DFT results

[r2SCAN+rVV10] hydroxylated α-cristobalite SiO₂(101) (single silanols, 4.9 OH/nm²), band of the C-O stretch of CO bonded to Ru (the higher in wavenumber of 2 such; one mode per cell) at the reacting site after the step O-Ru(C5H5)(CO)2* + H2O → O-Ru(OH)(CO)2* + CpH (earlier: RuCpEt(CO)2 binds at O-H and loses Et as C2H6), cell covering 1.6 square nanometres (remark: the product may have lower forms): average length of the stretching bonds = 1.146 Å, Cartesian harmonic force constant k coupling the two atoms along their bond = 103.9 eV/Å²